Computed values

Within r²SCAN-L, Hf6IrPt in Pm-3 is found to have an average DOS within approximately ±0.4 eV of the Fermi level of 1.075 states/eV per atom.
CoCu2Al in C2/m was studied in r²SCAN+rVV10, where its calculated bandgap energy equals 0.0 eV.
A vanadium atom occupying an Ag lattice site in alpha-silver gallium oxide in R-3m (1 out of 7) was studied in DFT (r2SCAN) (remark: doubtful: differences from other cells or methods may come from unequal k-meshes, smearings or other settings), where its highest spin magnetic moment among all atomic sites equals 1.601 μ_B.
ordered Ba0.5Sr0.25Ca0.25 in P4mm was studied in DFT-PBEsol, where its average DOS within approximately ±0.4 eV of the Fermi level equals 1.374 states/eV per atom.